Calculated properties

reaction of SiH₂(CH₃)₂ with H₂ to form SiH₃CH₃ and CH₄ in the gas phase by CCSD(T)//ωB97X-D3(BJ) => enthalpy of reaction at 298 K -15.2 kJ mol⁻¹